DFT results

With r2SCAN+D3, we obtain for glassy GaGeSeS (atomic ratio Ga:Ge:Se:S = 8:16:49.4:26.6) (remark: a learned potential made the glass) a theoretical band gap excluding tail states of 1.827 eV.
With HSE06, we obtain for glassy GeSiSe (atomic ratio Ge:Si:Se = 14:11:75) (remark: a learned potential made the glass) a theoretical band gap excluding tail states of 2.429 eV.
With r2SCAN+D3, we obtain for amorphous Ge39Si15Se46 (remark: a learned potential made the glass) a theoretical band gap excluding tail states of 1.479 eV.
Calculations on amorphous Ge34Sb16Te42Se8 with r2SCAN+D3 (remark: a learned potential made the glass) yield a theoretical band gap excluding tail states of 1.023 eV.
With HSE06, we obtain for glassy GeAsTe (atomic ratio Ge:As:Te = 13:33:54) (remark: a learned potential made the glass) a theoretical band gap excluding tail states of 1.365 eV.
With HSE06, we obtain for glassy GeSbTe (atomic ratio Ge:Sb:Te = 23:11:66) (remark: a learned potential made the glass) a theoretical band gap excluding tail states of 1.215 eV.
With r2SCAN+D3, we obtain for glassy GeTeSe (atomic ratio Ge:Te:Se = 21:15.8:63.2) (remark: a learned potential made the glass) a theoretical band gap excluding tail states of 1.514 eV.
Calculations on glassy GeTe (atomic ratio Ge:Te = 17:83) with HSE06 (remark: a learned potential made the glass) yield a theoretical band gap excluding tail states of 1.273 eV.
With HSE06, we obtain for glassy AsSbTe (atomic ratio As:Sb:Te = 40:15:45) (remark: a learned potential made the glass) a theoretical band gap excluding tail states of 1.321 eV.
With HSE06, we obtain for glassy SiSbTeSe (atomic ratio Si:Sb:Te:Se = 19:6:51.8:23.2) (remark: a learned potential made the glass) a theoretical band gap excluding tail states of 1.717 eV.
Calculations on glassy SiSbTeS (atomic ratio Si:Sb:Te:S = 11:22:58.3:8.7) with HSE06 (remark: a learned potential made the glass) yield a theoretical band gap excluding tail states of 1.526 eV.
Calculations on glassy GeAsSbSe (atomic ratio Ge:As:Sb:Se = 15:5:18:62) with HSE06 (remark: a learned potential made the glass) yield a theoretical band gap excluding tail states of 2.138 eV.